Formula  System  Theory  Au 6s share of the orbital emptied by vertical ionization [%]  C 2p share of the orbital emptied by vertical ionization [%]  Share of the orbital emptied by vertical ionization that lies outside the free atoms' occupied shells [%]  Root-mean-square radius of the orbital emptied by vertical ionization [Å]
gaseous Au(C2H4)  name: (ethylene)gold  ωB97M-V//ωB97X-D3(BJ)  81  10  4  1.9